Relaxed structures from a DFT study of the reaction IrF6* → IrF5* + F* on Al/Ir-terminated IrAl(110) precovered with 2.9 CH3CH(CH2)CH3 per nm²

They can include metastable forms and reference structures, such as a clean host or a free molecule. Learned potentials proposed many of the starting structures, and made any amorphous part.

A slab (Al32C12H27Ir32), relaxed in rev-vdW-DF2 with the first 32 atoms held:
103
Lattice="10.4141 0 0 -3.4714 9.8185 0 0 0 25" pbc="T T F"
Ir 0.868 1.227 6
Al 3.471 1.227 6
Ir 6.075 1.227 6
Al 8.678 1.227 6
Al 0 3.682 6
Ir 2.603 3.682 6
Al 5.207 3.682 6
Ir 7.81 3.682 6
Ir -0.868 6.136 6
Al 1.736 6.136 6
Ir 4.339 6.136 6
Al 6.943 6.136 6
Al -1.736 8.591 6
Ir 0.868 8.591 6
Al 3.471 8.591 6
Ir 6.075 8.591 6
Al 0 0 8.126
Ir 2.603 0 8.126
Al 5.207 0 8.126
Ir 7.81 0 8.126
Ir -0.868 2.455 8.126
Al 1.736 2.455 8.126
Ir 4.339 2.455 8.126
Al 6.943 2.455 8.126
Al -1.736 4.909 8.126
Ir 0.868 4.909 8.126
Al 3.471 4.909 8.126
Ir 6.075 4.909 8.126
Ir -2.603 7.364 8.126
Al 0 7.364 8.126
Ir 2.603 7.364 8.126
Al 5.207 7.364 8.126
Ir 0.84 1.248 10.203
Ir 6.083 1.219 10.203
Ir 2.592 3.687 10.202
Ir 7.832 3.663 10.202
Ir -0.888 6.152 10.21
Ir 4.316 6.151 10.204
Ir 0.897 8.574 10.2
Ir 6.102 8.574 10.213
Al 3.471 1.227 10.255
Al 8.681 1.223 10.291
Al -0.004 3.683 10.3
Al 5.204 3.678 10.265
Al 1.734 6.138 10.289
Al 6.939 6.131 10.295
Al -1.731 8.601 10.31
Al 3.477 8.589 10.3
Ir 2.634 0.049 12.27
Ir 7.822 0.005 12.295
Ir 4.331 2.444 12.28
Ir 0.859 4.928 12.294
Ir 6.053 4.882 12.274
Al 0.037 0.015 12.443
Ir 9.539 2.456 12.434
Al 8.66 4.907 12.407
Al 0 7.413 12.417
Ir 2.601 7.356 12.43
Al 5.208 7.356 12.424
Ir 7.797 7.359 12.445
Al 5.203 0.007 12.489
Al 1.742 2.456 12.486
Al 6.919 2.451 12.465
Al 3.471 4.887 12.459
H 8.002 0.206 14.492
H 0.853 5.229 14.456
C -0.803 2.568 14.62
H 6.155 5.163 14.556
C -2.396 7.314 14.623
C 2.69 7.391 14.619
H 0.107 3.137 14.855
H -1.606 6.597 14.912
H -1.997 8.31 14.873
H 3.04 8.399 14.874
H 8.773 3.206 14.959
H 3.487 6.704 14.96
H 0.577 7.66 15.033
H -0.031 0.604 15.122
H 5.932 7.611 15.145
C 8.268 0.585 15.516
C 9.606 1.307 15.493
C 1.074 5.616 15.492
C 6.8 7.029 15.517
C 1.435 7.092 15.451
C 6.415 5.556 15.569
H 7.452 1.262 15.825
H 7.255 4.946 15.946
H 1.91 5.01 15.882
H 0.179 5.418 16.101
H 5.541 5.378 16.216
H 4.805 9.531 16.188
C -0.417 1.709 16.927
H 0.586 2.161 16.949
C 7.108 7.517 16.944
C 1.648 7.606 16.886
H 1.849 8.688 16.89
H 7.371 8.585 16.952
H 9.282 2.448 17.325
H -2.452 6.958 17.362
H 2.507 7.098 17.355
H 0.76 7.419 17.512
H 9.995 0.841 17.604
H 6.247 7.365 17.613
